DFT-r2SCAN predicts that the Sc-Ni-Cu compound ScNiCu₂ (Pmmn) has a mean energy of a set of vacancies of 1.27 eV.
DFT-r2SCAN predicts that Al₅Cs₂Ru₁₂Sb₂Zr₉ (P4̄m2) has a volume of 22 Å³/atom.
r²SCAN+rVV10 predicts that the CF₆O₂Te(21̄1̄3) surface (R3̄) has a surface energy of 0.1 J/m2.
DFT-r2SCAN predicts that the cerium nickel rhodium arsenide CeNiRhAs₂ (P4/nmm) has a magnetic moment of 0.1 μB/atom.